Calculated properties

Hf2ZrTiO8 (R3m), at 8 GPa
functional: GGA-PBEsol
directionally averaged hole effective mass (harmonic mean): 0.740 m0

NiAg2Hg (C2/m), +1.6% biaxial strain in the (100) plane
functional: GGA-PBE
DOS within ~0.2 eV of E_F: 0.490 states/eV per atom
⟨v_F⟩: 6.246 10⁵ m/s
energy relative to the unstrained structure: 3.485 meV per atom
avg. in-plane stress (+ = tension): 2.011 GPa

TlI, isolated sheet, ε_biax = +0.5% in plane
functional: GGA-PBE
IP: 5.38 eV

rocksalt PbTe
functional: r²SCAN
calculated minimum vertical band gap: 1.090 eV
observed: smallest direct gap 0.32 eV (rocksalt, 300 K, direct)

B20 NiSi (P213), +2.4% uniaxial strain along [001]
functional: PET-OMat-S (machine-learned potential)
energy relative to the unstrained structure: 1.442 meV per atom
σ (uniaxial, tension positive): 1.625 GPa

Li2PNO2 (Cmc21)
functional: revPBE+D3(BJ)
effective mass of electrons: 0.57 m0

Y2CoSn8 (#123)
functional: SevenNet-0 (machine-learned potential)
Voigt–Reuss–Hill shear modulus: 9.10 GPa
Young's modulus E in the Hill approximation: 26.04 GPa
elastic constant C11: 76.81 GPa
elastic constant C12: 54.23 GPa
elastic constant C13: 58.26 GPa
elastic constant C33: 74.71 GPa

BaAgFeF6 (#163)
functional: r²SCAN
maximum site-projected spin moment: 4.290 μB

Sr2ZrRuO6 (#12)
functional: MS2
remark: doubtful: it includes the strain energy of another functional's geometry
formation energy: -2.75 eV per atom

TiC (#186)
functional: r²SCAN
formation energy: -0.51 eV per atom
observed: TiC (Fm-3m): formation enthalpy -183.4 kJ/mol (298 K)

SnGeSi2O8 (Pm)
functional: rigid-ion Morse (force field)
frequency of the lowest Γ-point optical mode (negative values denote imaginary frequencies): -100.2 1/cm

PbGeO2 (#8)
functional: rev-vdW-DF2
crystal density: 7.376 g/cm³
average distance from each atom to its closest neighbor: 2.000 Å
length of lattice vector a: 4.977 Å
lattice constant b: 4.860 Å
lattice parameter c: 11.62 Å
cell angle beta (conventional cell): 92.28 deg

Li5Sb (#155), -0.8% (0001) biaxial strain
functional: PET-MAD-S 1.6 (machine-learned potential)
energy relative to the unstrained structure: 0.381 meV per atom
avg. in-plane stress (+ = tension): -0.421 GPa

TiMoSe2S2 (#187), -3% (0001) biaxial strain
functional: r²SCAN
DOS within ~0.2 eV of E_F: 0.212 states/eV per atom

FeScO3 (R32)
functional: PBEsol+U
calculated minimum vertical band gap: 2.745 eV

Hf2S (P63/mmc)
functional: GGA-PBE
length of lattice vector a: 3.382 Å
lattice parameter c: 11.79 Å
crystal density: 11.06 g/cm³
average distance from each atom to its closest neighbor: 2.628 Å
d_min(Hf–first shell): 2.628 Å
longest center-to-vertex distance in the Hf coordination polyhedron: 2.628 Å
observed: a = 3.37, c = 11.79 Å (anti-2Ha-NbS2 type), density 11 g/cm³ (x-ray)

WTe2 (Pmn21), -3.6% biaxial strain in the (001) plane, other dimensions held
functional: DFT-LDA
DOS within ~0.4 eV of E_F: 0.265 states/eV per atom

HfTi2NbN4 (P2/m)
functional: PET-MAD-S 1.6 (machine-learned potential)
remark: without LO-TO splitting
highest-frequency Γ mode without LO–TO splitting: 565 1/cm

ordered Zr0.5Ti0.5O2 (#65)
functional: DFT-LDA
length of lattice vector a: 6.593 Å
lattice constant b: 6.654 Å
lattice parameter c: 3.089 Å
crystal density: 4.977 g/cm³
average distance from each atom to its closest neighbor: 1.970 Å
d_min(Ti–first shell): 1.935 Å
observed: Zr0.5Ti0.5O2 (orthorhombic, Pbcn): density 5.06 g/cm³

PbGe4Se3Te2 (#160), +2.4% (0001) biaxial strain, out-of-plane dimension fixed
functional: GGA-PBEsol
directionally averaged hole effective mass (harmonic mean): 0.161 m0
energy relative to the unstrained structure: 10.18 meV per atom
avg. in-plane stress (+ = tension): 2.708 GPa

BiSbSe3, isolated sheet, ε_biax = +2.4% in plane
functional: GGA-PBEsol
IP: 5.76 eV

HfZrS2Se2 (#164)
functional: PET-OMat-S+D3(BJ) (machine-learned potential)
volume: 23.0 Å³/atom

ordered W0.25Mo0.75Se2 (#25)
functional: r²SCAN
directionally averaged hole effective mass (harmonic mean): 0.917 m0

Pb2ZnSeTe2 (#164)
functional: PET-OMat-S (machine-learned potential)
remark: without LO-TO splitting
highest-frequency Γ mode without LO–TO splitting: 144 1/cm